Computed values

formula, space group, case, method, ionization energy [eV]
SiGe2N4, P21/m, "(010) surface, 7.6 Å film", DFT-PBEsol, 5.94